DFT results

(11-20)-oriented Co3 Si1 U2 surface (P63/mmc, hexagonal) / DFT (r2SCAN) / surface energy γ 2.38 J/m^2
(110)-oriented La1 Ru1 Si3 surface (I4mm, tetragonal) / DFT (r2SCAN) / WF 4.19 eV
Ba6 Hf1 O8 (Fm-3m, cubic), temperature: 300 / hybrid DFT (HSE06) / c-axis lattice thermal conductivity at 300 K from the Boltzmann transport equation with HSE06 1.70 W/m·K
Al1 Bi1 Cd1 Te1 (R3m, rhombohedral) / strained cells' levels (r²SCAN, without spin-orbit coupling) / deformation potential Ξ of the conduction band 6.6 eV
O6 V1 Y3 (R-3, rhombohedral) / r²SCAN with independent particles and HSE06's gap, where absorption reaches 1 per μm (remark: by direct transitions alone, 0.03 eV above the indirect gap) / E(α = 1 μm⁻¹) 3.12 eV
Cd3 Sc1 (P63/mmc, hexagonal) / r²SCAN, with independent particles / imaginary refractive index k of the film at 365 nm 2.35 / film n at 365 nm 2.72
4H(a)-TaSe2 / r²SCAN+rVV10 (remark: the magnetic order is undecided) / net spin moment 0.26 Bohr magnetons per atom
Lu1 P1 Pd1 (Pnma, orthorhombic) / r²SCAN+rVV10 / bulk modulus B 139 GPa
In1 K2 Sb1 (Pbcm, orthorhombic) / DFT (r2SCAN) / cell volume per atom 35.8 Å³ per atom
(201)-oriented Ca4 Cu1 surface (C2/m, monoclinic) / DFT (r2SCAN) / surface energy γ 0.52 J/m^2
Y3Cu2Al7 (R-3m), (0001) surface / DFT (r2SCAN) / surface energy γ 1.54 J/m^2
O6 Si1 Sr1 Te1 (P312, trigonal) / DFT (r2SCAN) / net spin moment 0.00 Bohr magnetons per atom